First-principles data

With r2SCAN+rVV10, we obtain for a ferroelectric o-phase (Pca21) Hf0.5Zr0.5O2 (001) layer between two grounded Mo (110) contacts (thickness 8 cation layers, ordered alloy, bcc-Mo strained to the film's in-plane lattice, single domain, abrupt interfaces, cubic fluorite as the polarization reference, top interface enriched by 1/2 H per outermost cation, polarization pointing up) (remark: not checked against measurements) a ΔΦ_Bn (top interface, vs. stoichiometric interface) of 0.41 eV. With RPBE on r2SCAN+rVV10 geometries, we obtain for a wurtzite Al0.67Sc0.33N(0001) film sandwiched between two Al(111) electrodes under short-circuit boundary conditions (8 cation planes thick, ordered alloy with zigzag chains of the rarer cation, fcc Al strained to fit the film, abrupt single-domain model, with 2/3 N added for each outermost cation at its top interface, polarized away from the top interface) (remark: not checked against measurements; an electrode reconstructed; an electrode reconstructed in the reference capacitor) a ΔΦ_Bn (top interface, vs. stoichiometric interface) of 0.00 eV. With RPBE on r2SCAN+rVV10 geometries, we obtain for a ferroelectric o-phase (Pca21) Hf0.5Zr0.5O2 (001) layer between two grounded W (110) contacts (8 cation planes thick, ordered alloy, bcc W strained to fit the film, abrupt single-domain model, polarization counted from cubic fluorite, with Nb in place of all the outermost cations and 1/2 O added for each outermost cation at its top interface, polarized away from the top interface) (remark: not checked against measurements) a ΔΦ_Bn (top interface, vs. stoichiometric interface) of 0.10 eV. With LDA on r2SCAN+rVV10 geometries, we obtain for a shorted capacitor of tetragonal (P4mm) PbTiO3 (001) between Pt(001) electrodes (17 cation planes thick, ending in PbO, fcc Pt strained to fit the film, abrupt single-domain model, with Sr in place of all the outermost cations at its top interface, polarized toward the top interface) (remark: not checked against measurements; carriers spilled into the film in r2SCAN+rVV10, so barriers and fields reflect a pinned band edge, not the interface) a ΔΦ_Bn (top interface, vs. stoichiometric interface) of -0.97 eV. With PBEsol on r2SCAN+rVV10 geometries, we obtain for a shorted capacitor of polar (Pca21) Hf0.5Zr0.5O2 (001) between Si-ended CoSi2(001) electrodes (8 cation planes thick, ordered alloy, fluorite-type CoSi2 strained to fit the film, abrupt single-domain model, polarization counted from cubic fluorite, with 1 O removed for each outermost cation at its top interface, polarized toward the top interface) (remark: not checked against measurements; the electrode is strained by up to 5.1%) a ΔΦ_Bn (top interface, vs. stoichiometric interface) of -0.86 eV. Calculations on a ferroelectric o-phase (Pca21) Hf0.5Zr0.5O2 (111) layer between two grounded Ru (0001) contacts (6 cation planes thick, ordered alloy, hcp Ru strained to fit the film, abrupt single-domain model, polarization counted from cubic fluorite, with 1/4 O removed for each outermost cation at its top interface, polarized away from the top interface) with PBEsol on r2SCAN+rVV10 geometries (remark: not checked against measurements) yield a ΔΦ_Bn (top interface, vs. stoichiometric interface) of -0.14 eV. Calculations on tetragonal-phase (P4mm) PbTiO3(001) with SrO-terminated SrRuO3(001) top and bottom contacts shorted together (17 cation planes thick, ending in TiO2, cubic perovskite SrRuO3 strained to fit the film, abrupt single-domain model, with Hf in place of all the outermost cations at its top interface, polarized away from the top interface) with TASK on r2SCAN+rVV10 geometries (remark: not checked against measurements; sensitive to spin; carriers spilled into the film in r2SCAN+rVV10, so barriers and fields reflect a pinned band edge, not the interface; sensitive to spin in the reference capacitor; carriers spilled into the film in r2SCAN+rVV10, so barriers and fields reflect a pinned band edge, not the interface in the reference capacitor) yield a ΔΦ_Bn (top interface, vs. stoichiometric interface) of -0.47 eV. With LDA on r2SCAN+rVV10 geometries, we obtain for tetragonal-phase (P4mm) BaTiO3(001) with SrO-terminated SrRuO3(001) top and bottom contacts shorted together (17 cation planes thick, ending in TiO2, cubic perovskite SrRuO3 strained to fit the film, abrupt single-domain model, with Hf in place of all the outermost cations at its top interface, polarized toward the top interface) (remark: not checked against measurements; a band edge may be pinned at the Fermi level) a ΔΦ_Bn (top interface, vs. stoichiometric interface) of -0.05 eV. With RPBE on r2SCAN+rVV10 geometries, we obtain for a wurtzite Al0.67Sc0.33N(0001) film sandwiched between two Pt(111) electrodes under short-circuit boundary conditions (8 cation planes thick, ordered alloy with zigzag chains of the rarer cation, fcc Pt strained to fit the film, abrupt single-domain model, with 1/3 N added for each outermost cation at its top interface, polarized away from the top interface) (remark: not checked against measurements) a ΔΦ_Bn (top interface, vs. stoichiometric interface) of 0.36 eV. With LDA on r2SCAN+rVV10 geometries, we obtain for a wurtzite Al0.67Sc0.33N(0001) film sandwiched between Ti-terminated TiN(111) electrodes under short-circuit conditions (8 cation planes thick, ordered alloy with zigzag chains of the rarer cation, rock-salt TiN strained to fit the film, abrupt single-domain model, with 1/3 N removed for each outermost cation at its top interface, polarized toward the top interface) (remark: not checked against measurements; the electrode is strained by up to 5.6%) a ΔΦ_Bn (top interface, vs. stoichiometric interface) of -1.10 eV. With LDA on r2SCAN+rVV10 geometries, we obtain for a shorted metal-ferroelectric-metal structure of Pca2_1 Hf0.5Zr0.5O2(001) with Ti-terminated TiN(111) as top and bottom electrodes (8 cation planes thick, ordered alloy, rock-salt TiN strained to fit the film, abrupt single-domain model, polarization counted from cubic fluorite, with 1 O added for each outermost cation at its top interface, polarized away from the top interface) (remark: not checked against measurements; the film became distorted at an interface; the reference film became distorted at an interface) a ΔΦ_Bn (top interface, vs. stoichiometric interface) of 0.57 eV.